Computed values

According to DFT-r2SCAN, Sr2Cu4GaGe3 [P-4m2] has a bulk modulus B_0 of 79 GPa.
According to DFT-r2SCAN, Sc3CoZn2 [P4/mmm] has a bulk modulus B_0 of 87 GPa.
At the DFT-r2SCAN level, ZrCo2Ge2 [I4/mmm] shows a bulk modulus B_0 of 158 GPa.
At the DFT-r2SCAN level, Y2MgGa9 [P4/mmm] shows a bulk modulus B_0 of 68 GPa.
At the DFT-r2SCAN level, MoPt6Ga [P4/mmm] shows a bulk modulus B_0 of 253 GPa.
At the r2SCAN+rVV10 level, Ba2NbS4 [I4/mmm] shows a bulk modulus B_0 of 68 GPa.
At the DFT-r2SCAN level, Nb2Co3Ni3 [Pmmm] shows a bulk modulus B_0 of 227 GPa.
At the r2SCAN+rVV10 level, Cu2CdGeTe2Se2 [C2] shows a bulk modulus B_0 of 60 GPa.
At the DFT-r2SCAN level, La2TaPt3Si4 [P-4m2] shows a bulk modulus B_0 of 148 GPa.
At the DFT-r2SCAN level, Nb2VB4 [Immm] shows a bulk modulus B_0 of 278 GPa.
At the DFT-r2SCAN level, Ca2MgN [R-3m] shows a bulk modulus B_0 of 36 GPa.
At the r2SCAN+rVV10 level, Sr3NbAs3O [Pnma] shows a bulk modulus B_0 of 49 GPa.
According to DFT-r2SCAN, Mg3PtAu2Ga3 [P-62m] has a bulk modulus B_0 of 93 GPa.
According to DFT-r2SCAN, RbIn5S8 [C2/m] has a bulk modulus B_0 of 44 GPa.
According to DFT-r2SCAN, PdRhTe3 [Cmc2_1] has a bulk modulus B_0 of 99 GPa.
At the DFT-r2SCAN level, NaHgPO4 [Cmcm] shows a bulk modulus B_0 of 77 GPa.
At the r2SCAN+rVV10 level, La6Sb3Se2S [C2/m] shows a bulk modulus B_0 of 67 GPa.
According to DFT-r2SCAN, Mn2Pd5Pt2 [P-1] has a bulk modulus B_0 of 179 GPa.
According to r2SCAN+rVV10, KS3 [P21/c] has a bulk modulus B_0 of 14 GPa.
According to DFT-r2SCAN, Li3SrMnN3 [R-3] has a bulk modulus B_0 of 87 GPa.
According to DFT-r2SCAN, Sc5Ga5Al2 [C2/m] has a bulk modulus B_0 of 84 GPa.
At the DFT-r2SCAN level, Ba2Hg3Pd7O14 [C2/m] shows a bulk modulus B_0 of 104 GPa.
According to DFT-r2SCAN, Sm3Ir2Si2 [Cmcm] has a bulk modulus B_0 of 119 GPa.
According to DFT-r2SCAN, MnCoRhSb [F-43m] has a bulk modulus B_0 of 173 GPa.
According to r2SCAN+U, FeAlTeO6 [P-31c] has a bulk modulus B_0 of 192 GPa.
According to DFT-r2SCAN, BaCa2Mg9 [R-3m] has a bulk modulus B_0 of 31 GPa.
According to DFT-r2SCAN, PrPdP [P6_3/mmc] has a bulk modulus B_0 of 115 GPa.
According to DFT-r2SCAN, HfTiMoZn [P4mm] has a bulk modulus B_0 of 134 GPa.
At the r2SCAN+rVV10 level, MnTaTe4 [P-3m1] shows a bulk modulus B_0 of 30 GPa.
At the DFT-r2SCAN level, Pd9Al2Sb [P4/mmm] shows a bulk modulus B_0 of 175 GPa.
At the DFT-r2SCAN level, Ca10(O2)(PO4)6 [P-3] shows a bulk modulus B_0 of 96 GPa.
At the DFT-r2SCAN level, WIr5Al4 [P4/mmm] shows a bulk modulus B_0 of 273 GPa.